Computed values

We ran DFT-r2SCAN on orthorhombic Mg2OS in Pmmn, no. 59 and found that its magnetic moment is 0.0 μB/atom.
We ran r2SCAN+rVV10 on tetragonal HgAu2SnTe4 in I-42m, no. 121 and found that its magnetic moment is 0.0 μB/atom.